DFT results

formula; space group; case; theory; remark; energy of formation [eV/atom]
Al2Nb7HfC6; P3m1; -; rMS-RPBEl; doubtful: it includes the strain energy of another functional's geometry; -0.6
HfZrAg; P4/mmm; -; PET-MAD-S 1.6 (machine-learned potential); -; -0.1
Hg2Cd2STe3; R3m; -; r2SCAN meta-GGA; -; -0.4
In4Au4TeSe7; Pm; -; GAM; -; -0.3
Y8Ag2Ga; C2/m; -; MACE-MPA-0 (machine-learned potential); -; -0.2
Mo5WSi2; P-4m2; -; PET-OMat-S (machine-learned potential); -; -0.3
LiAgSb2O4; Pm; -; vdW-DF2; -; -1.3
ZnPdLi2O4; P2/m; -; GGA-PBEsol; -; -1.4
Bi2NiCs2; Cmcm; -; GGA-PBEsol; -; -0.2
ordered Ba0.2Ca0.8Te; C2/m; -; HSE06 hybrid DFT; -; -1.9
PoSe3; Im-3m; -; PET-MAD-S 1.6 (machine-learned potential); -; 0.2
Pb2SnSi3C4Ge2; P1; -; GGA-PBEsol; -; 0.6
PdLaP; P6_3/mmc; -; PET-MAD-S 1.6 (machine-learned potential); -; -1.4
GaPt8; I4/mmm; -; GGA-PBEsol; -; -0.2
Au8Ni; I4/mmm; -; HSE06 hybrid DFT; doubtful: it includes the strain energy of another functional's geometry; 0.1
ordered GeS0.125Se0.875; Pm; -; rVV10; -; -0.3
ZrHfO4; I41/a; -; r2SCAN meta-GGA; -; -3.8
ZnPd4Sc5; P4/mmm; -; optPBE-vdW; doubtful: it includes the strain energy of another functional's geometry; -0.8
HfZr7C4N; R3m; -; HSE06 hybrid DFT; -; -1.0
Sn4Zn; Ccce; -; r2SCAN meta-GGA; -; 0.2
InAuPdLa; R3m; -; PET-MAD-S 1.6 (machine-learned potential); -; -0.8
VHfSe3Te; Cm; two-dimensional structure, 1 layer; GGA-PBEsol; doubtful: it includes the strain energy of another functional's geometry; -0.8
Al6RhNi2Co2Ru; Pmm2; -; vdW-DF2; doubtful: it includes the strain energy of another functional's geometry; -0.6
RuSrSb2; P4/nmm; -; optB86b-vdW; doubtful: it includes the strain energy of another functional's geometry; -0.5